Calculated properties

TiCo3Ni2 (Amm2), on the lattice of FeCo3Ni2 / HSE06 / calculated E_gap: 0.0 eV
MgNa2SnS4 (I-4) / r²SCAN / harmonic average of the effective mass of holes over crystal directions: 0.816 m0 / G_Hill: 9.21 GPa / aggregate Young's modulus Y (VRH): 24.90 GPa / C11: 61.62 GPa / C12: 25.69 GPa
Sr3CoZnO6 (R-3c, rhombohedral), NSP calculation / r²SCAN / lattice parameter along the a axis: 9.513 Å / c-axis length: 10.82 Å / crystallographic density D_x: 5.678 g/cm³ / average nearest-neighbor distance: 2.094 Å; vs experiment: Sr3CoZnO6 (K4CdCl6 type, R-3c): a = 9.552, c = 10.888 Å
ordered Cd0.5Zn0.5SnO2 (Imm2, orthorhombic) / r²SCAN+D3(BJ) / formation energy from the elements: -1.2 eV atom⁻¹
Ga4AlBAs6 (P3m1), +2% biaxial strain in the (11-20) plane, other dimensions held / vdW-DF2 / calculated E_gap: 0.0 eV
MgPd5Cd2 (I4/mmm, tetragonal) / LDA / average volume per atom: 15 Å³/atom
CuTeBiSe (R3m, rhombohedral) / HSE06 (remark: doubtful: two programs disagree under PBEsol) / lattice parameter along the a axis: 4.745 Å / c-axis length: 19.05 Å / mean distance d_avg of the 4 nearest atoms from the Bi site: 2.807 Å
Cu5Sn (R32, rhombohedral) / AM05 / average volume per atom: 13 Å³/atom
Mg2ZnAl (P4mm, tetragonal) / LDA / calculated E_gap: 0.0 eV
ZrMoSnS6 (P3m1, trigonal) / optPBE-vdW / DOS within ~0.2 eV of E_F: 0.234 states/eV per atom
In5AlP4Bi2 (P3m1) / r²SCAN / DOS within ~0.4 eV of E_F: 0.138 states/eV per atom
calcite-type AlBO3 (R-3c) / HSE06 / calculated E_gap: 7.9 eV
MgTi4N5 (Immm, orthorhombic) / r²SCAN+SOC (remark: doubtful: it includes the strain energy of another functional's geometry) / formation energy from the elements: -1.8 eV atom⁻¹
Mg2CdZnTe4 (Pmm2) / PBEsol+D3 / energy relative to the P-4m2 ordering: -2.719 meV per atom
HfZrTi2Si8 (Pm), +0.8% biaxial strain in the (100) plane / optB88-vdW / calculated E_gap: 0.0 eV
Sc2MnNi3 (Cmmm, orthorhombic), under uniaxial strain of +1.6% in the [001] direction / LDA / DOS within ~0.2 eV of E_F: 0.770 states/eV per atom / degree of spin polarisation around E_F: -30.37 % / largest atomic spin magnetic moment: 3.188 Bohr magnetons
CuAuInAlTe4 (I-4), +0.8% biaxial strain in the (110) plane / optPBE-vdW / average volume per atom: 32 Å³/atom
gupeiite (triiron silicide) / r²SCAN / formation energy from the elements: -0.2 eV atom⁻¹; vs experiment: formation enthalpy = -0.244 eV/atom (298 K)
NiPbH6 (R-3m, rhombohedral) / HSE06 / calculated minimum vertical band gap: 3.231 eV
ZrZnPbAl (Pmmm, orthorhombic), (001)-plane biaxial strain: -2.4% / PET-OMAD-S (machine-learned potential) / average volume per atom: 19 Å³/atom
YLuCr2O8 (I-4m2, tetragonal), NSP calculation / r²SCAN / DOS within ~0.4 eV of E_F: 0.791 states/eV per atom / total energy with respect to the ferromagnetically initialized calculation: 373.8 meV per Cr atom
ordered GaSbSe1.5Te1.5 (P2/m, monoclinic) / r²SCAN+D3(BJ) / crystallographic density D_x: 6.115 g/cm³ / average nearest-neighbor distance: 2.696 Å / lattice parameter along the a axis: 7.019 Å / lattice constant b: 3.985 Å / c-axis length: 9.936 Å / β angle of the conventional unit cell: 101.5 °
ScPd3B (Pm-3m, cubic), using the LaPd3B cell parameters / HISS / bulk modulus B: 81 GPa
NiIn2O4 (Imma), on the lattice of NiGa2O4 / HSE06 / net spin moment: 0.3 μB/atom
Li4OBr2 (I4/mmm, tetragonal) / r²SCAN-L (remark: doubtful: the cell isn't fully relaxed) / CBM effective mass: 0.45 m0
Cr4Mo3 (C2/m, monoclinic), using the Ti4Mo3 cell parameters / r²SCAN / average nearest-neighbor distance: 2.720 Å / mean distance d_avg of the 14 nearest atoms from the Cr site: 2.938 Å
C24H12F6 (P-1, triclinic) / DD-RSH-CAM / calculated E_gap: 3.5 eV
Zr2V2C3N (R-3m, rhombohedral) / SCAN+rVV10 / formation energy from the elements: -0.8 eV atom⁻¹
A15 Cr3Ge / r²SCAN (remark: doubtful: two programs disagree under PBEsol) / optical constant k at λ = 589 nm: 4.944
U2PN2 (I4/mmm, tetragonal) / PBEsol+SOC (remark: doubtful) / DOS within ~0.2 eV of E_F: 1.788 states/eV per atom / largest atomic spin magnetic moment: 0.689 Bohr magnetons / magnitude of the largest atomic orbital magnetic moment: 0.486 Bohr magnetons; vs experiment: U2PN2 (P-3m1): ordered moment = 1.7 μB (for U, 4.2 K)
Hf5Te4 (I4/m, tetragonal), [001]–[100] shear strain: +1.5% / LDA (VWN) / calculated E_gap: 0.0 eV
LiAgIn2Se4 (I-4, tetragonal), (100)-plane biaxial strain: +1% / HSE06 / c-axis length: 11.90 Å / crystallographic density D_x: 4.983 g/cm³ / average nearest-neighbor distance: 2.596 Å / minimum distance from In to its nearest neighbors: 2.602 Å / maximum first-shell bond length around indium: 2.606 Å / strain along the (100) plane normal: -1.312 %